[r2SCAN meta-GGA] alpha-GeTe, Ti incorporated on the Ge sublattice, 1 out of 16 (remark: doubtful): maximum local spin moment = 1.647 μB
[r2SCAN meta-GGA] Nb2AlScO8 (Cm), neutral interstitial Nb, cell size N_atoms = 36 (remark: doubtful: the result may have an error that comes from the set-up or the analysis): maximum local spin moment = 0.336 μB